Computed values

DFT-HSE06 predicts that MgTi in P4/nmm has a theoretical Eg of 0.0 eV.